When Ni2SbAs (P-6m2) is calculated with PBEsol, the density of states within about 0.4 eV of the Fermi level is 0.542 states/eV per atom.
We ran rev-vdW-DF2 on a sheet of GeSb2Se4 (two layers, turned 180°, Se over Ge) and found that its lattice constant a is 3.998 Å, its mean distance to the nearest neighbour is 2.787 Å, its height between the outermost atoms is 23.78 Å and its spacing of the two layers' centres is 13.30 Å.
We ran PBEsol on Nb1 Sb2 (C2/m) and found that its mean distance from Nb to its 9 nearest neighbours is 2.917 Å.
When a 2D sheet of Sb1 Sc1 Se1 Te2 is calculated with LDA (remark: doubtful), the electron affinity is 4.91 eV.
We ran PBE on BaSrTi2O6 (Pmm2) (2 + 2 superlattice) and found that its density is 5.418 g/cm³, its mean distance to the nearest neighbour is 2.074 Å, its lattice constant a is 3.956 Å, its lattice constant b is 15.82 Å, its lattice constant c is 4.079 Å and its mean distance from Ba to its 12 nearest neighbours is 2.852 Å.
We ran HSE06 on Nb1 O8 Sc2 Ta1 (Cmmm) ((1+1) SL) and found that its computed band gap is 3.71 eV.
When a sheet of SnSeTe (two layers, turned 180°, Te over Se) is calculated with r2SCAN+D3(BJ) (remark: doubtful), the work function is 5.43 eV.
We ran rev-vdW-DF2 on a sheet of SnBiSbS4 (two layers, turned 180°, S over a deeper S) and found that its computed band gap is 0.61 eV.
We ran r2SCAN on NbWRe (Cmme) (2 + 2 superlattice) and found that its volume is 16.1 Å³/atom.
When wurtzite CdTe (P6_3mc) is calculated with PBE, the electron effective mass is 0.06 m_e. In experiments on CdTe (F-43m), the electron mass is 0.1 m_e (298 K).
When a 2D sheet of S2 Sn1 (two monolayers stacked with a 180° twist, sulfur above sulfur) is calculated with PBE+D3(BJ), the lattice constant a is 3.661 Å, the mean distance to the nearest neighbour is 2.583 Å, the height between the outermost atoms is 9.584 Å and the spacing of the two layers' centres is 6.614 Å.
When Co4 Fe1 Mn1 Ni2 (P3m1) ((2+2) SL) is calculated with PBEsol, the formation energy is 0.02 eV/atom.